{"formula": "zinc-blende AlP", "sg": "F-43m", "case": "F on P's site", "xc": "r2SCAN with HSE06 band edges", "remark": "a charge may not be stable; such peaks were too low in GaN", "peak emission energy E_em for hole capture at charge +1 (if radiative) [eV]": 0.61}
{"formula": "lutetium vacancy on the Lu/Si-terminated (001) face of LuSi in the CrB structure", "case": "without surface reconstruction", "xc": "PBEsol + transition-state theory with r2SCAN vibrations", "remark": "the same calculation in r2SCAN missed its lab check on pure metals' adatoms; this ideal face wouldn't be stable in equilibrium", "log10[D_d (cm²/s)] along [100] at T = 300 °C": -16.7, "log10 of the surface mass-transport diffusivity δD (cm³/s) at 100 °C along [100], stoichiometric crystal": -46.8, "log10 of the surface mass-transport diffusivity δD (cm³/s) at 300 °C along [100], stoichiometric crystal": -33.9, "log10 of the surface mass-transport diffusivity δD (cm³/s) at 400 °C along [100], stoichiometric crystal": -30.3}
{"formula": "α-quartz O2Si", "case": "v_O–Hf_Si complex, charge +1, spin 1/2, about C1 symmetry, nucleus: Hf with 3 O at 1.88 Å, part of the defect, 3.02 Å from the atom with the most spin", "xc": "PBEsol on HSE06 geometries", "remark": "this charge is never the stable one; the isotropic part lacks core polarization", "A_iso(¹⁷⁷Hf) [MHz]": 383, "axial hyperfine constant b of hafnium-177 with A∥ = a + 2b [MHz]": 26.0}
{"formula": "SiH2(NEt2)2 adsorbed on Si(110), with one H on each top Si atom", "case": "0.60 intact molecules per nm²", "xc": "ωB97M-V//r2SCAN+rVV10", "remark": "not checked against measurements", "E_slab+ads − E_slab − E_ads,free [eV]": -0.70}
{"formula": "D019 Ir3Mo", "xc": "r2SCAN", "remark": "not checked against measurements", "ρλ along the a axis at constant λ [×10⁻¹⁶ Ω m²]": 9.59, "ρλ along the c axis at constant λ [×10⁻¹⁶ Ω m²]": 8.43, "ρλ averaged over directions at constant λ [×10⁻¹⁶ Ω m²]": 9.17}
{"formula": "N on O's site in amorphous InGaZnO4", "case": "at an O site originally bonded to Ga at 1.81 Å, Zn at 2.00 Å, In at 2.10 Å", "xc": "HISS", "remark": "a learned potential made the glass; not checked against measurements, and a related check on crystals missed; a single hole may be bound too weakly; one site in one model", "effective correlation energy U_eff [eV]": 0.02}
{"formula": "gas-phase ion-pair formation e⁻ + SnCl3(OEt) → SnCl2(OEt)⁺ + Cl⁻ + e⁻", "xc": "PBE0-D3(BJ)//ωB97X-D3(BJ)", "remark": "not checked against measurements", "thermochemical threshold E_th(0 K) [eV]": 8.20}
{"formula": "0.25 ML O(hcp)/Ru(0001)-(2×2)", "case": "C atom (in C3H7ClSi; bonded to 2 H, C and Si) of reacted Si(nPr)Cl3 (split into C3H7ClSi (on O and Ru) and 2 × Cl (on Ru)), adsorbed at an areal density of 0.99/nm²", "xc": "r2SCAN ΔSCF on r2SCAN+rVV10 geometries", "remark": "its lab check passed, but had no case like this; other products may be lower", "binding energy E_b of the carbon 1s level with respect to the Fermi energy after calibration to one experimental line [eV]": 283.63}